{"formula": "distorted, bare (100) slab of cubic TaN", "case": "surface Ta atom (bonded to 5 N, and to F of the adsorbate; 0.5 Å below the adsorbate-free surface's top heavy atom; one of 3 alike) beside reacted ClF3 (split into Cl (on Ta) and 3 × F (on Ta)), at a coverage of 0.65/nm²", "xc": "r2SCAN on r2SCAN+rVV10 geometries", "remark": "the thin slab distorts; the surface is metastable, as it has a lower form; other products may be lower", "atoms-in-molecules (AIM) charge on Ta in the ground state [e]": 2.19, "Q_Bader of Ta (final state, incl. core-hole charge) [e]": 1.71, "difference between the highest and lowest initial-state Ta 4f7/2 shifts of like atoms [eV]": 0.12}
{"formula": "monoclinic HfO2(001) between TaN(001) electrodes", "case": "Ta atom (bonded to 4 N at 2.13 to 2.33 Å and 1 Ta at 3.09 Å; 2.2 Å into the electrode from the electrode's outer plane) in a stack", "xc": "r²SCAN", "remark": "one small model of the interface; the stack has a lower, rebuilt form", "tantalum net charge from Bader partitioning of the ground-state density [e]": 1.41}